First-principles data

Al substituting for Si at the Σ5 (310)[001] symmetric tilt grain boundary in fluorite CoSi2, 1.12 solute atoms/nm²
functional: DFT-r2SCAN
remark: not checked against measurements; a lower structure may exist
segregation energy from the same sort of site in bulk CoSi2 (negative if bound) (most stable site): -0.63 eV